Compound, Symmetry, Theory, Remark, Result
h-YInO3, -, r²SCAN, -, pressure dependence of the mean index of refraction d⟨n⟩/dP -1.31 10⁻³ per GPa; largest stress-optical coefficient 3.52 per TPa; maximum M2 (longitudinal acoustic mode) 0.63 10⁻¹⁵ s³/kg; largest Brillouin scattering figure of merit n⁷p²/ρv 10.1 10⁻⁹ m² s/kg
PtAlSi, "F-43m, #216", GGA-PBEsol, -, volume per atom 16 Å³/atom
LuScW2N6, "Cm, #8", r2SCAN+rVV10, -, magnetic moment 0.0 Bohr magnetons per atom
Hf4Zr4N, "P-3m1, #164", "PBEsol, quasi-harmonic to first order", -, "PBEsol coefficient of linear thermal expansion (CLTE) at 300 K, averaged over the three axes 7.1 10⁻⁶/K; average αL (PBEsol, 300–1000 K) 7.7 10⁻⁶/K; PBEsol Grüneisen parameter γ at 300 K 1.27"
SnF, "R-3m, #166", vdW-DF-cx, -, magnetic moment 0.0 Bohr magnetons per atom
ZrCu2Be2, "I4/mmm, #139", r²SCAN, -, volume per atom 12 Å³/atom
Mg3BN3, "P-6m2, #187", r2SCAN+rVV10, without LO-TO splitting, highest optical phonon frequency at Γ 1781 cm⁻¹
Ti3PdO, "Pm-3m, #221", r2SCAN+rVV10, -, mass density 6.55 g cm⁻³; energy above the convex hull of competing phases 37 meV atom⁻¹; cohesive energy (E_coh) 5.83 eV per atom; electronic density of states at the Fermi level N(EF) 0.75 per eV per atom
LaAgAuTl, "F-43m, #216", GGA-PBE, -, mass density 10.99 g cm⁻³; energy above the convex hull of competing phases 31 meV atom⁻¹; cohesive energy (E_coh) 3.39 eV per atom; electronic density of states at the Fermi level N(EF) 0.47 per eV per atom
Cs2PtI6, "Fm-3m, #225", r²SCAN, -, mass density 5.25 g cm⁻³; energy above the convex hull of competing phases -77 meV atom⁻¹; cohesive energy (E_coh) 2.59 eV per atom
Ti3O5, "C2/m, #12", "r2SCAN+rVV10, from the optical spectrum", -, free-carrier plasma frequency ωp 3.72 eV
K2TiWN4, "I-4, #82", HSE06, -, calculated Eg^dir 3.11 eV; mass density 4.36 g cm⁻³; energy above the convex hull of competing phases -44 meV atom⁻¹